| Formula | System | Theory | Remark | Change in work function after coating (Δφ) [eV] |
|---|---|---|---|---|
| clean Cu(100) | ordered monolayer of the phosphonic acid C18H39O3P (R-PO(OH)2 → RPO3* + H2, R = octadecyl), molecular coverage 3.94 nm⁻², 1 per periodic cell | optB88-vdW on rev-vdW-DF2 geometries | this kind of calculation missed its lab check; such changes were mostly too negative; noisy by about 0.05 eV | -0.02 |